formula, case, method, remark, result
amorphous Al2O3 with 7.2 F per nm², "tricarbonyl(trimethylenemethane)ruthenium adsorbed on a full inhibitor layer of (dimethylamino)trimethylsilane (bound by SiMe3(NMe2) → SiMe3(NMe2)*; 0.9 per nm²), 1.11 nm² cell", HSE06-D3(BJ)//r2SCAN+rVV10, not checked against measurements; one patch of a glass that a learned potential made; the slab has a lower form, molecular adsorption energy (negative if bound) -0.91 eV
amorphous SiO2 with 4.1 OH per nm², "reaction O-H* + MoCl5 → O-MoCl4* + HCl at a full inhibitor layer of phenol (bound by phenol + OH* → C6H5O* + H2O; 4.1 per nm²), less one molecule per cell,, 1.45 nm² cell", r2SCAN+rVV10, one patch of a glass that a learned potential made; the slab has a lower form, reacting H-Cl distance at the transition state 1.39 Å; reacting Mo-O distance at the transition state 2.06 Å; reacting O-H distance at the transition state 1.45 Å; reacting Mo-Cl distance at the transition state 2.72 Å
Si(100)-(2×1) surface with one NH₂ and one H per dimer and all NH₂ groups aligned on one side of the row, "HfCl4 adsorbed, supercell area of 1.18 nm²", transition-state theory on HSE06-D3(BJ)//r2SCAN+rVV10, not checked against measurements, Arrhenius activation energy of molecular desorption (250 °C) 1.86 eV; log10 of the rate constant of molecular desorption in s⁻¹ (150 °C) -3.8; log10 of the rate constant of molecular desorption in s⁻¹ (250 °C) 0.4; log10 of the rate constant of molecular desorption in s⁻¹ (350 °C) 3.3; log10 of the rate constant of molecular desorption in s⁻¹ (450 °C) 5.4
wurtzite CoO(0001) with 5.7 bridging OH per nm² (a model of native cobalt oxide), "reaction RuCpEt(CO)2 → C9H9O2Ru* + H* (by C-H scission; RuCpEt(CO)2 = dicarbonyl(cyclopentadienyl)(ethyl)ruthenium), 1.40 nm² supercell, gas pressure 10 Pa", transition-state theory on HSE06-D3(BJ)//r2SCAN+rVV10, "r2SCAN+rVV10 missed its lab check on sticking probabilities; a by-product's leaving isn't counted; a lower path may exist; the product can fall back, so it assumes a further step that takes 1 s; with estimated vibrations", "log10 of the net rate per site in s⁻¹, ignoring competing reactions (150 °C) -8.1; log10 of the net rate per site in s⁻¹, ignoring competing reactions (250 °C) -9.4; log10 of the net rate per site in s⁻¹, ignoring competing reactions (350 °C) -10.3; log10 of the net rate per site in s⁻¹, ignoring competing reactions (450 °C) -10.9"